Computed values

crystal  case  functional  remark  barrier to hop into a neighbouring Ir vacancy [eV]
substitutional molybdenum on an iridium site in a-Ir45Ta55  averaged over sites  PBEsol on r2SCAN geometries  not checked against measurements; a learned potential made the glass; some hops end in hardly any well; only 2 sites gave a value; sites were chosen for an easy hop of the host's atom  0.82